Simulation summary

Calculations on substitutional nickel on the germanium site (Ni(Ge)) in rutile germania (P42/mnm) (charge -2, spin 1, about D2h symmetry, nucleus: O with 2 Ge at 1.81 Å and 1 Ni at 1.99 Å, 1.99 Å from the atom with the most spin, mean of 4 alike) with DD-PBE0 on HSE06 geometries yield an isotropic ¹⁷O hyperfine constant A_iso of -27.1 MHz, an axial component of the ¹⁷O hyperfine tensor, (A∥ − A_iso)/2 of -4.48 MHz and a ∫(ρ↑ − ρ↓) dV over the atom's Voronoi cell of 0.040 electrons.

With r2SCAN on HSE06 geometries, we obtain for a scandium–sulfur defect pair (Sc(Hf)–S(O)) in m-hafnia (charge 0, spin 1/2, on the O site with 3 Hf at a mean 2.08 Å, about C1 symmetry, nucleus: O with 3 Hf at 2.07 to 2.13 Å, 2.62 Å from the atom with the most spin) (remark: this charge is never the stable one; in a test radical the isotropic part was over 25% off the all-electron value) an isotropic ¹⁷O hyperfine constant A_iso of -6.12 MHz and an axial component of the ¹⁷O hyperfine tensor, (A∥ − A_iso)/2 of -4.45 MHz.

Calculations on a zirconium–arsenic defect pair (Zr(Si)–As(Si)) in quartz (silica) (P3221) (charge 0, spin 1/2, about C1 symmetry, nucleus: O with 1 As at 1.72 Å and 1 Zr at 1.98 Å, 1.72 Å from the atom with the most spin) with r2SCAN on HSE06 geometries (remark: this charge is never the stable one; in a test radical the isotropic part was over 25% off the all-electron value) yield an isotropic ¹⁷O hyperfine constant A_iso of -7.89 MHz and an axial component of the ¹⁷O hyperfine tensor, (A∥ − A_iso)/2 of -5.38 MHz.

Calculations on N on O's site next to Si on Hf's site in HfSiO4 (I41/amd) (charge 0, spin 1/2, about Cs symmetry, nucleus: O with 1 Si at 1.59 Å and 1 Hf at 1.99 Å, 2.83 Å from the atom with the most spin, mean of 2 alike) with r2SCAN on HSE06 geometries (remark: in a test radical the isotropic part was over 25% off the all-electron value) yield an isotropic ¹⁷O hyperfine constant A_iso of -2.37 MHz and an axial component of the ¹⁷O hyperfine tensor, (A∥ − A_iso)/2 of -1.90 MHz.

Calculations on substitutional niobium on the zirconium site (Nb(Zr)) in baddeleyite (zirconium dioxide) (charge 0, spin 1/2, about C1 symmetry, nucleus: O with 3 Zr at 2.16 to 2.28 Å and 1 Nb at 2.17 Å, 2.17 Å from the atom with the most spin) with PBEsol on HSE06 geometries yield an isotropic ¹⁷O hyperfine constant A_iso of 2.16 MHz, an axial component of the ¹⁷O hyperfine tensor, (A∥ − A_iso)/2 of -3.55 MHz, a ¹⁷O C_Q of -1.08 MHz and a ∫(ρ↑ − ρ↓) dV over the atom's Voronoi cell of 0.034 electrons.

Calculations on a strontium–scandium defect pair (Sr(Hf)–Sc(Hf)) in HZO (Pc) (polar orthorhombic phase, Hf and Zr in alternate (001) planes, charge 0, spin 1/2, about C1 symmetry, nucleus: O with 2 Hf at 2.04 to 2.13 Å and 1 Zr at 2.16 Å, 4.56 Å from the atom with the most spin) with HSE06 hybrid DFT (remark: a lower, rearranged state exists) yield an isotropic ¹⁷O hyperfine constant A_iso of -2.55 MHz, an axial component of the ¹⁷O hyperfine tensor, (A∥ − A_iso)/2 of -2.68 MHz, a ¹⁷O C_Q of 1.49 MHz, an asymmetry parameter η of 0.62, a ∫(ρ↑ − ρ↓) dV over the atom's Voronoi cell of 0.015 electrons and a l = 1 component of the spin population in the atom's PAW sphere of 0.013 electrons.

Calculations on substitutional mercury on the titanium site (Hg(Ti)) in rutile titanium dioxide (P42/mnm) (charge -1, spin 1/2, about Ci symmetry, nucleus: O with 3 Ti at 1.93 to 1.99 Å, 4.59 Å from the atom with the most spin, mean of 4 alike) with DD-PBE0 on HSE06 geometries (remark: this charge is never the stable one) yield an isotropic ¹⁷O hyperfine constant A_iso of -1.76 MHz, an axial component of the ¹⁷O hyperfine tensor, (A∥ − A_iso)/2 of -2.38 MHz, a ¹⁷O C_Q of 1.49 MHz and a ∫(ρ↑ − ρ↓) dV over the atom's Voronoi cell of 0.014 electrons.

With PBEsol on HSE06 geometries, we obtain for substitutional lead on the aluminum site (Pb(Al)) in alpha-aluminum oxide (R-3c) (charge 0, spin 1/2, about C3 symmetry, nucleus: O with 3 Al at 1.84 to 1.96 Å and 1 Pb at 2.33 Å, 2.33 Å from the atom with the most spin, mean of 3 alike) an isotropic ¹⁷O hyperfine constant A_iso of -20.4 MHz, an axial component of the ¹⁷O hyperfine tensor, (A∥ − A_iso)/2 of -7.83 MHz, a ¹⁷O C_Q of 2.00 MHz and a ∫(ρ↑ − ρ↓) dV over the atom's Voronoi cell of 0.048 electrons.